First-principles data

formula; space group; system; functional; remark; result
CuAu-ordered Ga2SbAs; -; (100)-plane biaxial strain: +1.6%; PET-OMat-S (machine-learned potential); -; "E(ε) − E(0) 4.641 meV/atom; direction-averaged in-plane stress σip (positive for tension) 1.684 GPa"
Cu2InGaSe4; I-4, tetragonal; applied [001]–[100] shear of +4.5%; LDA; doubtful: it includes the strain energy of another functional's geometry; E(ε) − E(0) 5.287 meV/atom